Simulation summary

Within DFT-LDA, ZrMgSi in P-6m2 is found to have an E_form of -0.3 eV/atom.